When half-Heusler ScAuPb is calculated with TM, the theoretical band gap is 0.00 eV. We ran hybrid DFT (HSE06) on MgCu3B (P63/mmc) and found that its theoretical band gap is 0.00 eV. We ran r2SCAN+D3(BJ) on Ag1 Al1 Se2 (P42/m, No. 84) and found that its theoretical band gap is 2.84 eV. When Ag1 Al1 Se2 (chalcopyrite, I-42d) is measured, the band gap is 2.55 eV. We ran DFT-PBEsol on CaNiZnSi2 (I-4m2) and found that its theoretical band gap is 0.00 eV. When La1 Pt3 (Pm-3m, No. 221) is calculated with DFT (r2SCAN), the theoretical band gap is 0.00 eV. We ran M08-SO on Al5 Ga1 P6 (P-4m2, No. 115) and found that its theoretical band gap is 4.05 eV. When SiSn (P-6m2) is calculated with B1WC, the theoretical band gap is 0.82 eV. When Ag2 Sn1 Te4 Zn1 (I-4, No. 82) (+2.25% (001) biaxial strain, out-of-plane dimension fixed) is calculated with HSEsol, the theoretical band gap is 0.78 eV. When Au1 Ni2 Pb1 (Fm-3m, No. 225) is calculated with hybrid DFT (HSE06), the theoretical band gap is 0.00 eV. When Mg3 O5 Zn2 (C2/m, No. 12) ((010) plane strained biaxially by +1.5%) is calculated with hybrid DFT (HSE06), the theoretical band gap is 4.19 eV. We ran hybrid DFT (HSE06) on Sr3Al2As4 (C2/m) and found that its theoretical band gap is 0.79 eV. When In1 N2 Sc1 (I41/amd, No. 141) ((001) plane strained biaxially by -0.75%) is calculated with hybrid DFT (HSE06), the theoretical band gap is 2.37 eV. When chalcopyrite CuGaSe2 is calculated with hybrid DFT (HSE06), the theoretical band gap is 1.36 eV. Experimentally, it has a band gap of 1.68 eV (bulk). When YCoZnAl2 (I4mm) is calculated with hybrid DFT (HSE06), the theoretical band gap is 0.00 eV. When As1 B4 N2 P1 (R3m, No. 160) (+0.8% uniaxial strain parallel to [11-20]) is calculated with DFT-PBEsol, the theoretical band gap is 0.00 eV. When Ca1 Cd2 O4 Zn1 (Imma, No. 74) is calculated with GW (G₀W₀@HSE06), the theoretical band gap is 2.17 eV.